Crystal & Space group & System & measured & Method & Remark & Workfunction [eV] \\
\hline
GaY6As2 & - & (10-10) film, thickness t ≈ 14 Å (ordered-cell indices) & - & HSE06 & - & 2.91 \\
Sc2PdAg & Fm-3m & (110) surface, 9.4 Å film & - & HSE06 & - & 3.44 \\
tetragonal CoTaZrSi2 & I-4m2, #119 & (100) face, t_film = 7.5 Å & - & HSE12s & doubtful & 4.29 \\
monoclinic Pd5Se & C2/m, #12 & (100) face, t_film = 15.4 Å & - & optB86b-vdW & - & 5.24 \\
tetragonal ZnNiHf2N & P4/nmm, #129 & (100) face, t_film = 11.9 Å & - & HSE12 & - & 3.72 \\
tetragonal NbTa2ZrN4 & P4mm, #99 & (110) face, t_film = 8.8 Å & - & PBEsol & - & 2.90 \\
AlB2-type CrB2 & P6/mmm & (10-11) surface, 3.9 Å film & CrB2 (P6/mmm): work function = 3.36 eV (thermionic constant term, thermionic emission) & PBEsol & - & 5.24 \\
tetragonal Ga3Cs2 & I4/mmm, #139 & (101) face, t_film = 17.3 Å & - & PBEsol & - & 1.70 \\
monoclinic InZnBa & C2/m, #12 & (010) face, t_film = 7.5 Å & - & r2SCAN & - & 2.94 \\
tetragonal ZnRh3Hf4 & I4/mmm, #139 & (100) face, t_film = 4.6 Å & - & PBEsol & - & 4.02 \\
YbPdZn & - & (001) film, about 8 Å thick, with Ce for the outermost Yb & - & rev-vdW-DF2 & - & 2.98 \\
rhombohedral Ga3Rh4Sc & R-3m, #166 & (10-10) face, t_film = 5.0 Å & - & r2SCAN & - & 4.33 \\
tetragonal Sn2Au2Sr & P4/nmm, #129 & (100) face, t_film = 9.3 Å & - & PBEsol & - & 3.94 \\
tetragonal VNb2Si2 & P4/mbm, #127 & (100) face, t_film = 13.0 Å & - & HSE06 & - & 4.11 \\
orthorhombic Zn2Ag5Ba & Immm, #71 & (010) face, t_film = 11.4 Å & - & N12 & - & 3.27 \\
Ta4Ru3Al & P4/mmm & (110) surface, 6.3 Å film & - & r2SCAN & - & 4.46 \\
rhombohedral Y3C & R-3m, #166 & (11-20) face, t_film = 7.1 Å & - & HSE06 & - & 2.75 \\
monoclinic NiPd2Pt2Fe4 & C2/m, #12 & (100) face, t_film = 16.1 Å & - & r2SCAN & - & 4.42 \\
tetragonal In4AgMg5 & P4/mmm, #123 & (110) face, t_film = 9.2 Å & - & HSEsol & doubtful: the run may have ended in a false, metastable or unconverged electronic or spin state & 4.05 \\
tetragonal CrMn2CGe & I4/mcm, #140 & (100) face, t_film = 5.2 Å & - & r2SCAN & doubtful & 4.06 \\
orthorhombic SnWS4 & Pmmn, #59 & sheet, 3L & - & HSE06 & - & 6.17 \\
orthorhombic In6Mg2Sr & Immm, #71 & (100) face, t_film = 4.4 Å & - & WC & - & 3.18 \\
monoclinic Ti2TaSi3 & P2/m, #10 & (100) face, t_film = 11.2 Å & - & r2SCAN+SOC & - & 3.45 \\
tetragonal Ni4YSb2 & P4_2/mnm, #136 & (100) face, t_film = 3.7 Å & - & r2SCAN+rVV10 & - & 4.49 \\